First-principles data

RPBE ΔSCF on r2SCAN+rVV10 geometries predicts that a surface Ir atom (bonded to 9 Ir, and to C of the adsorbate; 0.2 Å above the adsorbate-free surface's top heavy atom) beside reacted COS (split into CO (on Ir) and S (on Ir)) on bare Ir(111) (coverage 0.98 per nm²) (remark: its lab check passed, but had no case like this; other products may be lower) has a core-level Ir 4f7/2 binding energy (from the Fermi level, calibrated to one measured line) of 61.02 eV and a core-level Ir 4f7/2 binding-energy shift (relative to the substrate's own line) of 0.21 eV.